Computed values

rev-vdW-DF2 gives the band of the antisymmetric N-C stretch of CH3 bonded to N (mixed with the rock of CH3 bonded to N; the lower in wavenumber of 2 such; one mode per cell) at the reacting site after the step O-SiMe3* + ZrCp(NMe2)3 → O-Zr(C5H5)(NMe2)2* + SiMe3(NMe2) (earlier: SiMe3(NMe2) binds at O-H and loses NMe2 as HNMe2) on (101) surface of α-cristobalite SiO$_2$ with 4.9 Q³ silanols/nm² (1.6 nm² cell) (remark: such values missed their lab check in r2SCAN+rVV10; the product may have lower forms) an ω$_{harm}$ of 1110 cm-1.